r²SCAN+rVV10//rev-vdW-DF2 gives CCHCCHCO* dissociation into CHCCHC* and CO* on Rh(111) (remark: not checked against measurements; the slab's lower magnetic state isn't used) an energy of reaction with all species adsorbed separately of -0.59 eV.
rev-vdW-DF2//r²SCAN+rVV10 gives the etch step (*N)SiF3 + *Si-F → *N-*Si + SiF4(g), where the two that stay were already bonded before the step (SiF4 leaving, with a neighbour's F; once the site has reacted with 2 HF) on F/NH-terminated β-Si3N4(0001) (6.0 F/nm², 6.0 NH/nm²) (lateral cell area of 1.50 nm²) (remark: not checked against measurements; the product is barely a minimum) a reaction energy to the adsorbed products, before desorption of 2.45 eV.
r²SCAN+rVV10 predicts that the reaction O-H* + HfCp(OMe)3 → O-Hf(C5H5)(OMe)2* + MeOH (HfCp(OMe)3 = (cyclopentadienyl)trimethoxohafnium) on methylated amorphous SiO2 (a model of SiOCH), with 2.8 Si-CH3 and 1.4 OH per nm² (1.45 nm² cell) (remark: not checked against measurements; one patch of a glass that a learned potential made; the slab may have a lower form) has a ΔE_rxn (separated reactants → adsorbed products) of -1.36 eV, an overall reaction energy, separated reactants to separated products of -0.76 eV and a by-product desorption energy of 0.60 eV.
optB88-vdW//r²SCAN+rVV10 predicts that the reaction Ge-H* + SiMe3(NMe2) → Ge-NMe2* + SiHMe3 (SiMe3(NMe2) = (dimethylamino)trimethylsilane) on dimerized Ge(100)-(2×1) surface saturated with one H atom per dimer atom (lateral cell area: 1.28 nm²) (remark: not checked against measurements) has a ΔE_rxn (separated reactants → adsorbed products) of -0.05 eV, an overall reaction energy, separated reactants to separated products of 0.25 eV and a by-product desorption energy of 0.30 eV.